DFT results

Calculations on a V$_{Nb}$[0] center in Ta$_2$NbN$_3$ [P6$_3$/mmc] (48-atom cell, chemical potentials of the pure elements) with HSE06 (remark: doubtful: it includes the strain energy of another functional's geometry) yield a formation enthalpy of 3.35 eV.